Simulation summary

Within HSE06+SOC, n-type carriers in orthorhombic magnesium germanium nitride in Pna2_1, no. 33 is found to have a S at carrier concentration 1e+18 cm⁻³ and T = 900 K of -467 uV/K, a S at carrier concentration 1e+19 cm⁻³ and T = 900 K of -272 uV/K and a S at carrier concentration 1e+20 cm⁻³ and T = 900 K of -107 uV/K.
Within HSE06+SOC, holes in the valence band of monoclinic Ca2N2F in C2/c, no. 15 is found to have a S at carrier concentration 1e+18 cm⁻³ and T = 900 K of 2 uV/K, a S at carrier concentration 1e+19 cm⁻³ and T = 900 K of 2 uV/K, a S at carrier concentration 1e+20 cm⁻³ and T = 900 K of 1 uV/K and a S at carrier concentration 1e+21 cm⁻³ and T = 900 K of -1 uV/K.